| Formula | Case | Theory | Remark | Shortest bond length O-Al [Å] | Longest bond length O-Al [Å] |
|---|---|---|---|---|---|
| clean α-Al2O3(0001) | surface O atom (bonded to 5 Al; 2.1 Å below the adsorbate-free surface's top heavy atom; one of 3 alike) beside reacted SiCl4 (split into Cl3Si (on Al and O) and Cl (on Al)), coverage 0.73 per nm² | r2SCAN+rVV10 | other products may be lower | 1.87 | 2.26 |